Calculated properties

DFT-PBEsol predicts that orthorhombic GeSiO₄ (Cmmm, no. 65) (+1% uniaxial strain along [010]) has a volume of 8.7 Å³/atom.
DFT-PBE gives orthorhombic VWCN (Pmm2, no. 25) a density of states within about 0.2 eV of the Fermi level of 0.132 states/eV per atom.
PET-OMAD-S (machine-learned potential) gives trigonal Cd₂ZnSeTe₂ (P3m1, no. 156) (+1.6% biaxial strain in the (10-10) plane, other dimensions held) an energy relative to the unstrained cell of 4.908 meV/atom and a mean in-plane stress, positive in tension of 1.574 GPa.
PET-OMat-S (machine-learned potential) predicts that orthorhombic IrAuRuAl (Pmmm, no. 47) (at 9 GPa) has a volume of 14.3 Å³/atom.
DFT (LDA) gives trigonal YScInN₃ (P3m1, no. 156) (remark: doubtful) a hole mass (harmonic mean over directions) of 0.415 m_e.
PET-OMat-S (machine-learned potential) predicts that tetragonal NaGa₄ (I4/mmm, no. 139) (+0.5% uniaxial strain along [001]) has an energy relative to the unstrained cell of 0.119 meV/atom and a uniaxial stress, positive in tension of 0.363 GPa.
DFT-PBE gives cubic Fe₃AlB (Pm-3m, no. 221) a volume of 11.1 Å³/atom.
DFT (r2SCAN) gives orthorhombic cadmium indium sulfide (Aem2, no. 39) a density of 4.262 g/cm³, a mean distance to the nearest neighbour of 2.465 Å, a lattice constant a of 8.101 Å, a lattice constant b of 8.065 Å and a lattice constant c of 11.22 Å. Experiment gives CdIn2S4 (spinel, Fd-3m) a density of 4.93 g/cm³.